Simulation summary

Crystal, Symmetry, Case, Functional, Remark, ρ0λ along c [10⁻¹⁶ Ω m²]
LaNi2Ge, R-3m, -, DFT (r2SCAN), -, 31.29
KNi2Se2, I4/mmm, at 12 gigapascals, DFT (PBEsol), -, 22.26
HfAu5, P-62m, -, DFT (r2SCAN), -, 9.026
BaCdAgGe2, I-4m2, -, DFT (r2SCAN), -, 21.17
PtAu, P4/mmm, superlattice period 3 + 3, DFT (r2SCAN), -, 11.93
ScSbSe, P4/nmm, -, DFT (PBEsol), -, 106.1
AuPdSn, P4/nmm, on the lattice of AuInSn, DFT (PBEsol), "doubtful: a control may not isolate what it is meant to, or may not be quite as described", 12.55
La2PdCuGe2, P-6m2, -, DFT (r2SCAN), doubtful: two programs disagree under PBEsol, 331.4
CaZnSi2, R-3m, -, DFT (r2SCAN), -, 30.66
Sc2TiN3, P-3m1, on the lattice of Sc2HfN3, DFT (PBEsol), -, 30.58
CuInAu2Sn2, R3m, lattice fixed to that of AgInAu2Sn2, DFT (r2SCAN), -, 14.06
AlB2-type HfB2, P6/mmm, -, DFT (PBEsol), -, 23.20
PdAuSn4, P4/mmm, -, DFT (r2SCAN), -, 10.84
Cu2In3, P-3m1, lattice fixed to that of Pd2In3, DFT (r2SCAN), -, 9.905
La2InCuSi2, P-6m2, -, DFT (r2SCAN), doubtful: two programs disagree under PBEsol, 109.9
AgInSn, P63mc, -, DFT (r2SCAN), -, 9.992
LaTi2Ni, P4/mmm, -, DFT (r2SCAN), -, 11.17
Sr2Ag, I4/mcm, -, DFT (PBEsol), -, 19.87
YTiNb2Ge2, P4mm, on the lattice of YScNb2Ge2, DFT (PBEsol), -, 20.75
AgAuIn2, P-3m1, -, DFT (PBEsol), doubtful, 10.25
WC-type vanadium(III) nitride, -, -, DFT (r2SCAN), -, 79.28
Y2InS, R-3m, lattice fixed to that of Sc2InS, DFT (r2SCAN), -, 18.20
CaLi2As2, P-3m1, -, DFT (PBEsol), -, 151.9
V3Mo2Ru, P4/mmm, -, DFT (r2SCAN), -, 8.854